First-principles data

At the r2SCAN level, the (101̄2) surface plane of 312 MAX phase Ti₃SnC₂ shows a surface energy of 1.98 J/m2.
At the r2SCAN+rVV10 level, the (110) surface of ZnAl2Te4 [I-4] (remark: may be polar) shows a surface energy of 0.62 J/m2.
At the r2SCAN level, the (101) surface plane of AgPd₃S₄ [P4₂/m] shows a surface energy of 0.78 J/m2.
According to r2SCAN, the (213) surface plane of TaNbV₂Ni₂ [Amm2] (non-spin-polarized) has a surface energy of 2.79 J/m2.
According to r2SCAN, the (101) surface of Zr4CoCu [I422] has a surface energy of 1.77 J/m2.
According to r2SCAN, the (102) surface of CdHf2N3 [Pnma] has a surface energy of 0.96 J/m2.
According to r2SCAN, the (001) surface plane of Tb₂NiRh₂ [Cmce] (non-spin-polarized) has a surface energy of 1.55 J/m2.
At the r2SCAN+rVV10 level, the (201) surface plane of MnNbSe₅ [P2₁/m] shows a surface energy of 0.30 J/m2.
At the r2SCAN level, the (10-13) surface of Ti3Mn2Rh [P-3m1] shows a surface energy of 2.24 J/m2.
According to r2SCAN, the (111) surface plane of Zr₂AlGe [Amm2] has a surface energy of 1.67 J/m2.
According to r2SCAN, the (211) surface plane of V₇Ge [Pm3̄] has a surface energy of 2.74 J/m2.
At the r2SCAN+rVV10 level, the (102) surface plane of Zr₃BeP₂ [Pnma] shows a surface energy of 2.13 J/m2.